SiO$_{2}$ (silicon(IV) oxide) [Ima2] (uniaxial strain ∥ [100]: +1%) was studied in DFT (PBEsol), where its longest O–neighbour distance in the first coordination sphere equals 1.625 Å.